DFT results

the reaction Rh(CH3C(O)CHC(CH2)O)(cod)* → Rh(cod)* + CH3C(O)CHC(CH2)O* on Rh(100), cod: 1,5-cyclooctadiene / rev-vdW-DF2 (remark: the saddle has no imaginary mode on a rigid slab; the barrier may be too low, as DFT didn't follow the whole path) / TS Rh···O distance (bond cleavage): 2.60 Å / net charge on the adsorbate at the saddle point (Bader partitioning): -0.64 e / ZPE correction to the forward barrier: 0.01 eV